Ag₂CdS₃SeSi (010) [Cm], 15.7 Å slab | HSE06 | calculated smallest direct gap 2.247 eV
Cu₂InLaO₄ (112̄0) [P3̄m1], 9.0 Å slab | HSE12s+SOC | calculated smallest direct gap 1.986 eV